PbCd2S3 [Imm2, No. 44]
functional: HISS
calculated minimum direct energy gap: 2.823 eV

Hf3Bi [Pm-3n, No. 223]
functional: GGA-PBEsol
lowest zone-center optical phonon frequency (negative if imaginary): 54.55 cm^-1